{"formula": "Na2ZnGeO4", "sg": "Pc", "xc": "GLLB-SC", "calculated excess of the least direct gap over the band gap in GLLB-SC [eV]": 0.06}
{"formula": "Cu2AlBS4", "sg": "I-4", "xc": "GLLB-SC", "calculated excess of the least direct gap over the band gap in GLLB-SC [eV]": 0.00}